First-principles data

AgAuF4 [I4/mcm] by r2SCAN => band gap pressure coefficient -73.5 meV/GPa, calculated ∂E_g/∂(ln V) 3.79 eV, calculated volume deformation potential of the minimum direct band gap 3.77 eV, bulk modulus B 51.6 GPa
C14H18O6 [P-1] by r²SCAN+rVV10 => band gap pressure coefficient -75.9 meV/GPa, calculated ∂E_g/∂(ln V) 1.10 eV, calculated volume deformation potential of the minimum direct band gap 1.03 eV, bulk modulus B 14.5 GPa
SrAg2CuF6 [P2_1/c] by r2SCAN => band gap pressure coefficient -53.6 meV/GPa, calculated ∂E_g/∂(ln V) 3.44 eV, calculated volume deformation potential of the minimum direct band gap 3.36 eV, d(log moment)/d(log volume) 0.10, bulk modulus B 64.1 GPa
CaPdPt2O6 [Cmmm] by r2SCAN => band gap pressure coefficient 16.2 meV/GPa, calculated ∂E_g/∂(ln V) -3.26 eV, calculated volume deformation potential of the minimum direct band gap -3.25 eV, bulk modulus B 201 GPa